Cs4MgAl3Si4 in P-42m; r2SCAN meta-GGA; mean atomic volume: 30 Å³ per atom
Cs2Ba2SrO4 in R3m; r²SCAN+rVV10; mean atomic volume: 23 Å³ per atom
Tb5Ag2Sb in Pna21; r²SCAN+rVV10; mean atomic volume: 27 Å³ per atom
ZnSnN2 in Pmc21; r²SCAN+rVV10; mean atomic volume: 13 Å³ per atom
Re8OsSiAs20 in C2/m; r²SCAN+rVV10; mean atomic volume: 17 Å³ per atom
InGa2O4F in R3m; r²SCAN+rVV10; mean atomic volume: 12 Å³ per atom
K8Tl3Ta2O6F9 in I4mm; r2SCAN meta-GGA; mean atomic volume: 18 Å³ per atom
Hf3GeO8 in P-1; r2SCAN meta-GGA; mean atomic volume: 11 Å³ per atom
Sr16LaHf15O47F in P1; r²SCAN0; mean atomic volume: 14 Å³ per atom
In32GeBi30Te in P-43m; r²SCAN+rVV10; mean atomic volume: 37 Å³ per atom
CdZnGa3As3Se2 in Cm; r²SCAN+rVV10; mean atomic volume: 24 Å³ per atom
Na5In2Ga3O10 in C2/m; r2SCAN meta-GGA; mean atomic volume: 11 Å³ per atom